Calculated properties

Compound, Symmetry, Case, Functional, Remark, Result
body-centered cubic tantalum, -, "interstitial boron diffusion, path: the lowest for long-range travel", DFT-r2SCAN, -, migration barrier 1.05 eV
nitrogen substituting for oxygen in amorphous indium gallium zinc oxide (In:Ga:Zn = 1:2:1), -, "host O site (original neighbors: Ga 1.84 Å, Zn 1.92 Å, In 2.10 Å), Fermi level: CBM, references: 1/2 N2, 1/2 O2", DFT-HSE06, "a learned potential made the glass; not checked against measurements, and a related check on crystals missed; a single hole may be bound too weakly; one site in one model", "defect formation energy, q = 0 4.45 eV"
tungsten carbide, P-6m2, interstitial nickel diffusion, RPBE on r2SCAN geometries, not checked against measurements, migration energy in the (001) plane 3.65 eV; upper limit on the migration energy for diffusion in all three dimensions 5.34 eV; highest saddle-point energy along the Ni diffusion path relative to bulk Ni 9.09 eV
hcp Ru Σ7 (21-30)[0001] symmetrical tilt grain boundary with Ta impurity, -, Γ = 1/0.61 atoms/nm², DFT-PBEsol, only its sign in r2SCAN was checked against measurements; the host has moments that may be an artifact, "Rice-Wang change in work of separation per solute atom, solute left in its as-cleaved position (negative if embrittling) 0.59 eV"
an isolated pair of neutral Al and Ag atoms, -, "lowest electronic state found, head-on collision, by centre-of-mass energy", scalar-relativistic LDA, not checked against measurements, distance of closest approach r0 at E = 1000 eV 0.524 Å; distance of closest approach r0 at E = 3000 eV 0.3539 Å
hydroxylated m-HfO2(-111) slab with 2.3 singly coordinated and 2.3 bridge-bonded OH groups per nm² of surface, -, "surface Hf atom (bonded to 6 O, and to Cl of the adsorbate; 1.5 Å below the adsorbate-free surface's top heavy atom) beside reacted HCl (split into Cl (on Hf) and H (on O)), adsorbate coverage of 0.76 per nm²", PBEsol ΔSCF on r2SCAN+rVV10 geometries, "its lab check passed, but had no case like this; other products may be lower; less sure for a transition metal in a compound", Hf 4f7/2 binding energy shift relative to the substrate peak 0.08 eV
amorphous indium gallium zinc oxide with an atomic ratio of In:Ga:Zn = 5:1:3, -, "O atom (bonded to 1 Ga and 2 Zn; 3.23 Å from the defect) at an O vacancy (charge +2; the missing O was bonded to 2 In and 2 Zn; nearest metals Zn at 2.3 Å, In at 2.6 Å, Zn at 2.8 Å, In at 2.8 Å and Ga at 3.1 Å)", HSE06 on r2SCAN geometries, such values missed their lab check; a learned potential made the glass; includes a lasting rearrangement of the glass, ¹⁷O quadrupolar coupling constant C_Q 4.80 MHz
low-density non-crystalline InGaZnO4 (mass density 5.53 g/cm³), -, "O atom (bonded to 1 Ga and 3 Zn; 4.00 Å from the defect) at interstitial H (charge +1; as a hydroxyl; nearest metals Zn at 2.4 Å, Zn at 2.4 Å, Zn at 2.4 Å, Ga at 2.4 Å and In at 2.7 Å)", LAK on r2SCAN geometries, such values missed their lab check; a learned potential made the glass, ¹⁷O quadrupolar coupling constant C_Q 3.84 MHz
zinc-blende gallium phosphide, -, "oxygen-on-phosphorus substitution (OP), total magnetic moment 0 μB for q = +1 and 1 μB for q = 0", HISS, this level is far from its measurements, total mass-weighted distortion ΔQ (+1/0) 3.65 amu^½ Å; maximum ionic displacement between the +1 and 0 charge states 0.40 Å
gaseous Hf(NEtMe)2, -, name: bis(ethylmethylamido)hafnium, ωB97M-V//ωB97X-D3(BJ), -, change in cation energy upon geometry optimization from the neutral structure (cation rearranges) -0.76 eV
"Ca-Hf co-doped h-BN-like AlN (16.7% Ca, 16.7% Hf of cation sites), constrained to be planar", -, "cell and ions relaxed to zero stress, single Al32Ca8Hf8N48 SQS cell", r2SCAN+rVV10, -, effective coordination number (ECN) of Al 4.3; mean bond distance of Al to its bonded neighbours 1.973 Å; effective coordination number (ECN) of Ca 4.8; mean bond distance of Ca to its bonded neighbours 2.262 Å; effective coordination number (ECN) of Hf 4.7; mean bond distance of Hf to its bonded neighbours 2.097 Å
beta-silicon nitride, -, "germanium–oxygen defect pair (Ge_Si–O_i), charge -1, spin 1/2, about C1 symmetry, nucleus: O with 1 Si at 1.76 Å, part of the defect and with the most spin", r2SCAN on HSE06 geometries, this charge is never the stable one, ¹⁷O quadrupolar coupling constant CQ -11.3 MHz; local spin population from Voronoi analysis 0.722 electrons
amorphous gallium zinc oxide with an atomic Ga:Zn ratio of 1:2, -, "Ga atom (bonded to 5 O; 2.43 Å from the defect) at interstitial H (charge -1; as a hydroxyl; nearest metals Ga at 2.4 Å, Zn at 2.5 Å, Zn at 2.5 Å, Zn at 2.6 Å and Zn at 3.0 Å)", HSE06 on r2SCAN geometries, "such values missed their lab check; a learned potential made the glass; it may ionize in a larger cell; metals trap two of the electrons, and in HSE06 such forms are almost never as stable as charge +1", C_Q(⁷¹Ga) -28.0 MHz
"In2O3 (cubic, Ia-3) with a substitutional Ta content of 9.5×10²⁰/cm³ (3.12% of In lattice sites)", -, "charge-neutral periodic doping, site bonded to 6 oxygen atoms, cell fixed to the undoped r2SCAN lattice, dopant site symmetry 2, no spin-orbit interaction", LAK on r2SCAN geometries, "not checked against measurements; another form is close in energy, and other methods may prefer it", Fermi energy above the conduction band edge for jellium doping of the pure host to the same electron density 1.660 eV
"Mo adatom on Mo(110), 3% biaxial compression", -, -, DFT-PBEsol, the same calculation in r2SCAN+rVV10 missed its lab check on metal adatoms, adsorption energy relative to the free atom (negative = bound) -5.824 eV
EI fragmentation Ta(OH)4 + e⁻ → [OH]⁺ + Ta(OH)3 + 2e⁻ (gas phase), -, -, CCSD(T)//ωB97X-D3(BJ), not checked against measurements, reaction threshold energy from thermochemistry at 0 K 17.25 eV